Simulation summary

Experimentally, unstrained CSi (α, wurtzite, P63mc) has an electron mass of 0.6 m_e. With GFN1-xTB (tight binding), we obtain for 24R-CSi (+1.5% [11-20] uniaxial strain) a mean electron mass of 0.59 m_e.
Calculations on ordered Hf0.5Ti0.5WN2O2 (#8) with PBEsol yield an energy of formation of -1.71 eV/atom.
With PBE, we obtain for NbN (Fm-3m) a density of states within about 0.2 eV of the Fermi level of 0.501 states/eV per atom.
Calculations on Na4AgF3Br2 (Immm) with r²SCAN (remark: doubtful: it includes the strain energy of another functional's geometry) yield an energy of formation of -2.06 eV/atom.
Calculations on MgZnO2 (P3m1) (+1.5% biaxial strain in the (0001) plane) with PBEsol yield a volume of 12.0 Å³/atom.
With r²SCAN, we obtain for ordered YTa0.5Nb0.5O4 (#5) (+1.5% [010] uniaxial strain) a longest distance from Ta to its first shell of neighbours of 1.937 Å and a mean transverse strain of -0.312 %.
With SevenNet-l3i5 (machine-learned potential), we obtain for tin zirconium germanide (Sn4ZrGe3) (#156) a shear modulus (Hill average) of 9.40 GPa, a Young's modulus (Hill average) of 26.69 GPa, an elastic constant C11 of 62.92 GPa, an elastic constant C12 of 40.88 GPa, an elastic constant C13 of 52.75 GPa and an elastic constant C33 of 105.3 GPa.
With MACE-MPA-0 (machine-learned potential), we obtain for ordered PbS0.4Se0.2Te0.4 (#160) (remark: without LO-TO splitting) a top optical phonon of 238 cm-1.
With r²SCAN, we obtain for rhombohedral double perovskite Ba2BiO6Ta (+1.6% (0001) biaxial strain, out-of-plane dimension fixed) a mean electron mass of 0.52 m_e.
As measured, O3SnSr (orthorhombic, Pnma) has a density of 6.56 g/cm³ (powder, X-ray density). Calculations on cubic perovskite O3SnSr with PBEsol yield a lattice constant a of 4.055 Å, a density of 6.333 g/cm³, a mean distance to the nearest neighbour of 2.196 Å, a shortest distance from Sr to its first shell of neighbours of 2.867 Å and a longest distance from Sr to its first shell of neighbours of 2.867 Å.
Calculations on lanthanum lead antimonide (La4PbSb2) (#122) ((001) in-plane biaxial strain of +0.8%) with RPBE (remark: doubtful: the average over energy may be far from the value at the Fermi level itself, and can even change the other way) yield a density of states within about 0.4 eV of the Fermi level of 0.826 states/eV per atom.
With SevenNet-l3i5 (machine-learned potential), we obtain for Au2AgIn (P3m1) an energy of formation of 0.01 eV/atom.
Calculations on cubic CdF3Rb with CHGNet 0.3.0+D3(BJ) (machine-learned potential) yield a volume of 17.9 Å³/atom.
With rigid-ion Morse (force field), we obtain for ordered Ca0.5Sr0.5SnO3 (#225) a shear modulus (Hill average) of 93.62 GPa, a Young's modulus (Hill average) of 234.3 GPa, an energy relative to the P4/mmm structure of 2.01 meV/atom, a Poisson's ratio (Hill average) of 0.251, a longitudinal speed of sound in a polycrystal of 6.973 km/s and a transverse speed of sound in a polycrystal of 4.019 km/s.
Calculations on orthorhombic GeN2Zn (#33) with PBE yield a mean electron mass of 0.17 m_e.
With r²SCAN, we obtain for MoCo intermetallic (#123) (remark: doubtful) a density of states within about 0.2 eV of the Fermi level of 0.553 states/eV per atom.
With SevenNet-0 (machine-learned potential), we obtain for ordered MgSe0.75Te0.25 (#8) a lowest optical phonon at the zone centre (negative if imaginary) of 49.67 cm⁻¹.
Calculations on WMo3O12 (Pm) (-1.2% biaxial strain in the (001) plane) with rVV10 (remark: without LO-TO splitting) yield a top optical phonon of 1011 cm-1.
With PBE, we obtain for Al4PAs3 (Amm2) (+0.75% biaxial strain in the (001) plane) a calculated smallest direct gap of 1.385 eV.
With rev-vdW-DF2, we obtain for CdO2Si (#187) a density of states within about 0.2 eV of the Fermi level of 0.055 states/eV per atom.
Calculations on ordered In0.75Ga0.25Se (#121) with r²SCAN yield a calculated smallest direct gap of 0.422 eV.
With PBE, we obtain for Zr6CoZn (Pm-3) a density of states within about 0.2 eV of the Fermi level of 1.405 states/eV per atom.
With PET-MAD-S 1.6 (machine-learned potential), we obtain for ordered Si0.5Sn0.5 (#225) a bulk modulus of 60 GPa.
When AlFe2Mn (Fm-3m) is measured, the saturation moment per atom is 0.395 μB (L2_1). With AM05, we obtain for Heusler AlFe2Mn a net moment of 0.51 μB/atom.
With PBEsol+D3(BJ), we obtain for rutile GeO2 (#136) (+2% [100] uniaxial strain) an energy relative to the unstrained cell of 1.993 meV/atom and a uniaxial stress, positive in tension of 3.506 GPa.
Calculations on lithium silver tantalum oxide (LiAgTa2O6) (#146) ((0001) in-plane biaxial strain of -1%) with PBE (remark: doubtful) yield a hole mass (harmonic mean over directions) of 1.778 m_e.
With LDA, we obtain for C3Ge3Si4Sn2 (#156) (at a pressure of 4 GPa) a density of states within about 0.4 eV of the Fermi level of 0.271 states/eV per atom.
Calculations on ordered CdSe0.5S0.5 (#115) with SCAN (remark: doubtful: the result may have an error that comes from the set-up or the analysis; without LO-TO splitting) yield a top optical phonon of 254 cm-1.
Calculations on scandium gallium aluminum oxide (ScGa2AlO6) (#8) ((100) in-plane biaxial strain of +1.5%) with HSE06 yield a calculated band gap of 4.32 eV.
With PBE, we obtain for LaIn2Sn intermetallic (#123) (cell parameters taken from LaSnPb2) an elastic constant C44 of 22.06 GPa, a Poisson's ratio (Hill average) of 0.289, a longitudinal speed of sound in a polycrystal of 2.950 km/s, a transverse speed of sound in a polycrystal of 1.606 km/s and an elastic Debye temperature of 171.8 K.
Calculations on ordered In0.5Al0.5N (#156) with PBEsol (remark: doubtful) yield a mean electronic relative permittivity of 6.413.
Calculations on CCd2K4S2 (#123) (at a pressure of 1.5 GPa) with PBE yield a density of states within about 0.2 eV of the Fermi level of 0.474 states/eV per atom.